Computed values

Compound; Symmetry; Case; Functional; Remark; E_surf [J/m^2]; lab value
AuCu₃; No. 166; (112̄0) surface plane, 8.1 Å slab; PET-OMat-S (machine-learned potential); -; 1.20; -
cubic BAs; F-43m; (110) surface, 5.1 Å film; LDA; -; 1.90; -
PtPdSi₂; No. 31; (100) surface plane, 7.1 Å slab; GGA-PBEsol; -; 1.69; -
Cu₂Al₃; No. 164; (101̄0) surface plane, 14.4 Å slab; EAM (force field); -; 1.33; -
ScZn₃; No. 194; (0001) surface plane, 6.5 Å slab; GGA-PBEsol; -; 1.28; -
β-silicon nitride; -; (0001) surface plane, 7.3 Å slab; PET-MAD-S 1.6 (machine-learned potential); -; 3.00; Si3N4 (phase not stated): mean surface energy = 1.8 J/m² (clean powder surface)
FeB4; Pnnm; (010) surface, 5.3 Å film; GGA-PBEsol; doubtful; 4.06; -
MoP4; C2/c; (010) surface, 11.1 Å film; MACE-MPA-0 (machine-learned potential); -; 1.75; -
ordered Zr₀.₅Ti₀.₅Si; No. 26; (010) surface plane, 15.4 Å slab; GGA-PBE; doubtful: it includes the strain energy of another functional's geometry; 2.25; -
β-manganese monoboride; -; (001) surface plane, 6.1 Å slab; r²SCAN; doubtful: it includes the strain energy of another functional's geometry; 3.45; -
TaW₂Mo; No. 35; (010) surface plane, 6.8 Å slab; EAM (force field); -; 2.33; -
ordered Ni₂Ge₀.₅Si₀.₅; No. 31; (010) surface plane, 15.0 Å slab; GGA-PBEsol; -; 2.17; -